r2SCAN+rVV10 run on isolated Ne atom on free-standing pristine single-layer 1H-WSe2, at the transition state for permeation (remark: within the noise) finished: imaginary wavenumber of the unstable mode along the path with the membrane kept stationary = 40 cm^-1